formula & symmetry & system & functional & average nearest-neighbor distance [Å] & z$_{max}$ − z$_{min}$ of the slab's atomic positions [Å] & shortest nearest-neighbor distance [Å] \\
\hline
Ga$_3$Al$_2$As$_5$ & Imm2, orthorhombic & (100) surface, t$_{film}$ = 8.1 Å & PBE & 2.470 & 6.635 & 2.449 \\